Computed values

Ti₅PtBa₆O₁₈ (#156) was studied in r2SCAN, intrinsic part, bands filled at 300 K, where its spin-Hall conductivity (SHC) at the r²SCAN level equals 1 ħ/e S/cm and its unconventional spin Hall conductivity (r²SCAN, spin polarisation along the spin flow) equals 0 ħ/e S/cm.